Computed values

Calculations on FeNbBr₆ in #12 with r²SCAN+U yield a density of 4.12 g/cm³.
With PBE, we obtain for ThFe₈Al₄ in #139 a volume of 14.0 Å³/atom.
With PBE, we obtain for Hf₃Ge₂B₄ in #164 a formation energy of -0.71 eV/atom.
Calculations on Sc3SiC in Pm-3m with PBE yield a formation energy of -0.70 eV/atom.
Calculations on NbFe₃Al₆ in #99 with r²SCAN yield a largest atomic moment of 0.82 μB, a magnetisation of 0.00 T and a size of the spin polarisation at Fermi level of 7 %.
With r²SCAN, we obtain for Sr(BrO3)2 in Fdd2 a calculated band gap of 4.95 eV.
With r²SCAN+U, we obtain for CsNiFeF₆ in #74 a calculated least direct gap of 2.40 eV.
With r²SCAN+rVV10 with independent particles and HSE06's gap, at 589 nm, we obtain for K₃Au(N₃)₂ in #164 (gap: HSE06, wavelength: 589, thickness: 500) a refractive index at 589 nm, if that lies below the direct gap of 2.00 and a birefringence at 589 nm, if that lies below the direct gap of 0.347.
With r²SCAN, we obtain for MgSiAs₂ in #4 a volume of 23.5 Å³/atom.
With the RPA on the volume (on PBEsol's orbitals), we obtain for HgB₂S₄ in #82 a volume by the RPA of 17.03 Å³ per atom.
Calculations on ThPtGe in #186 with PBEsol, Reuss's bound at 300 K yield a Reuss bulk modulus at 300 K by PBEsol of 128.1 GPa.
Calculations on NaFeO₂ in #152 (double counting: following, kelvin: 600) with PBEsol+DMFT at 600 K, paramagnetic yield a paramagnet's gap by DMFT of 3.8 eV, a paramagnet's largest lasting local moment along one axis by DMFT of 4.6 μB and a largest instantaneous local moment along one axis by DMFT of 4.68 μB.
Calculations on SrZnSbF in #129 with HSE06 yield a calculated band gap of 0.56 eV.
Calculations on MoBeB in #63 with r²SCAN yield a volume of 10.4 Å³/atom.
Calculations on CsCu₂Br₃ in #63 with r²SCAN yield a formation energy of -0.94 eV/atom.
Calculations on KMn₂O(BO₃) in #5 with r²SCAN+U yield a density of 2.98 g/cm³ and an energy above competing phases of 107 meV/atom.
With HSE06, we obtain for Mg₃N₂ in #224 a volume of 12.5 Å³/atom.
With r²SCAN+U, we obtain for NaFeO₃ in #221 a formation energy of -1.23 eV/atom.
With PBEsol, we obtain for TlCrO₂ in #166 a volume of 13.7 Å³/atom.
Calculations on K3SeS2 in P31m with DD-RSH-CAM with spin-orbit coupling yield a calculated band gap of 3.50 eV.
With r²SCAN, we obtain for V3Mo2GaC4 in P-6m2 (no spin) a bulk modulus of 261 GPa.
With r²SCAN+U, we obtain for KY₂NiO₅ in #62 a density of 4.97 g/cm³ and an energy above competing phases of 46 meV/atom.
With r²SCAN, we obtain for AcPt₂Ge₂ in #139 a formation energy of -0.90 eV/atom.
With derived from r²SCAN and from AFQMC on cohesion (with the RPA's size correction), we obtain for chalcopyrite BeCN₂ a cohesive energy by AFQMC per volume of 0.930 eV/Å³.
With r²SCAN, we obtain for LiMnF4 in I41md a formation energy of -2.98 eV/atom.
Calculations on BaCaMo2O8 in C2/c with HSE06 yield a volume of 18.9 Å³/atom.
Calculations on CsFe₂Ni₄Se₂ in #123 with PBE yield a magnetic moment of 0.00 μB/atom.
With HSE06, we obtain for HfOSe in #129 a calculated band gap of 1.59 eV.
With r²SCAN+U, we obtain for CoSi₂O₅ in #7 a formation energy of -2.65 eV/atom.
Calculations on Rb₂BaCaBr₆ in #225 with DD-RSH-CAM with spin-orbit coupling yield a calculated excess of the least direct gap over the band gap by DD-RSH-CAM of 0.00 eV.
Calculations on CaCoN in P4/nmm with r²SCAN yield a magnetic moment of 0.00 μB/atom.
With PBEsol, fully quasi-harmonic, we obtain for EuRhH3 in Pm-3m a mean linear thermal expansion at 300 K in the full quasi-harmonic approximation by PBEsol of 9.2 10⁻⁶/K.